DFT results

zinc-blende ZnS(110), with one H2S for each top Zn, a third of them split into SH and H, recoil ejection of Zn(SH) from the surface, COM kick to Zn(SH) along the outward normal, E$_{recoil}$ = 10.83 eV, 3 Zn-S bonds to slab, group's Zn at depth 2.71 Å from topmost atom, A$_{cell}$ = 1.22 nm², T = 0 K, one run by r²SCAN molecular dynamics → sphere-integrated magnetic moment on the Zn(SH) fragment after 12.85 fs 0.00 μB, sphere-integrated magnetic moment on the Zn(SH) fragment after 22.99 fs 0.00 μB, sphere-integrated magnetic moment on the Zn(SH) fragment after 35.73 fs 0.00 μB, sphere-integrated magnetic moment on the Zn(SH) fragment after 48.92 fs 0.00 μB, sphere-integrated magnetic moment on the Zn(SH) fragment after 62.12 fs 0.00 μB, sphere-integrated magnetic moment on the Zn(SH) fragment after 77.52 fs 0.00 μB